Crystal	Case	Functional	Remark	Result
bare W(110) surface	reaction [C6H5O3P]H* + HfCl4 → [C6H5O3P]HfCl3* + HCl at a full inhibitor layer of phenylphosphonic acid (bound by PhPO3H2 → PC6H6O3* + ½ H2; 2.0 per nm²), 1.48 nm² supercell, gas pressure 10 Pa	transition-state theory on r²SCAN+rVV10	not checked against measurements; with estimated vibrations	Arrhenius activation energy of the reaction from the adsorbed state (250 °C) 0.73 eV; log10 of the prefactor of the reaction from the adsorbed state in s⁻¹ (250 °C) 13.1; log10 of the rate constant of the reaction from the adsorbed state in s⁻¹ (250 °C) 6.1; log10 of the reverse rate constant in s⁻¹ (250 °C) 11.9; Arrhenius activation energy of desorption of the gaseous product (250 °C) 0.44 eV; log10 of the prefactor of desorption of the gaseous product in s⁻¹ (250 °C) 16.3
OH-terminated amorphous SiO₂ (4.1 OH nm⁻²)	reaction C6H15Si* + H2 → C6H16Si + H* at a full inhibitor layer of butyl(dimethylamino)dimethylsilane (bound by SiMe2(nBu)(NMe2) + H* → SiC6H15* + C2H7N; 2.1 per nm²), 1.45 nm² supercell, gas pressure 10 Pa	transition-state theory on HSE06-D3(BJ)//r²SCAN+rVV10	r2SCAN+rVV10 missed its lab check on layers' densities and losses; one patch of a glass that a learned potential made; the slab has a lower form	Arrhenius activation energy of the reaction from the adsorbed state (250 °C) 2.52 eV; log10 of the rate constant of the reaction from the adsorbed state in s⁻¹ (250 °C) -13.0; log10 of the reverse rate constant in s⁻¹ (250 °C) -1.0; log10 of the rate constant of desorption of the gaseous product in s⁻¹ (250 °C) 12.9; log10 of the reaction probability per collision (250 °C) -27.7
chlorinated (-111) surface of monoclinic HfO₂ with terminal and bridging Cl coverages of 2.3 and 6.9 nm⁻², respectively	reaction Cl* + MoF6 → F* + MoF5Cl, 1.31 nm² supercell, gas pressure 10 Pa	transition-state theory on ωB97M-V//r²SCAN+rVV10	r2SCAN+rVV10 missed its lab check on sticking probabilities; includes the strain of a crowded layer; the saddle covers only part of the step	Arrhenius activation energy of the reaction from the adsorbed state (250 °C) 0.79 eV; log10 of the rate constant of the reaction from the adsorbed state in s⁻¹ (250 °C) 2.7; log10 of the reverse rate constant in s⁻¹ (250 °C) 4.0; log10 of the reaction probability per collision (250 °C) -10.4
TiN (100), bare	reaction Ru(tmm)(CO)3 → Ru(tmm)(CO)2* + CO* (Ru(tmm)(CO)3 = tricarbonyl(trimethylenemethane)ruthenium) at a full inhibitor layer of butanoic acid (bound by nPrCOOH → C4H7O2* + ½ H2; 5.6 per nm²), less one molecule per cell,, 1.78 nm² supercell, gas pressure 10 Pa	transition-state theory on r²SCAN+rVV10	not checked against measurements; a higher saddle may lie on the way; from a constrained structure, not a true saddle; its electronic state is in doubt; with estimated vibrations	Arrhenius activation energy of the reaction from the adsorbed state (250 °C) 2.36 eV; log10 of the prefactor of the reaction from the adsorbed state in s⁻¹ (250 °C) 11.3; log10 of the rate constant of the reaction from the adsorbed state in s⁻¹ (250 °C) -11.4; log10 of the reverse rate constant in s⁻¹ (250 °C) -3.1